Simulation summary

The (10-13) surface of GaSi4As (P63mc) was studied in r2SCAN+rVV10 (remark: may be polar), where its surface formation energy equals 1.5 J/m2.